DFT results

We ran a mean-field microkinetic model on optB88-vdW//rev-vdW-DF2 (worse than guessing on published processes) on AB-type thermal ALD of Rh on Rh(211) (A = [RhCl(CO)2]2, B = HCOOH) (doses: 10 Pa for 2 s then 100 Pa for 10 s, with 5 s purges) (remark: this model missed its lab check; every site acts as a step edge in the model; the model has no sink for the precursor's carbon, so any that stays limits growth; no growth of Rh; that may be false, as this functional puts deposition too far uphill) and found that its net Rh growth per cycle (100 °C) is 0.00 atoms/nm².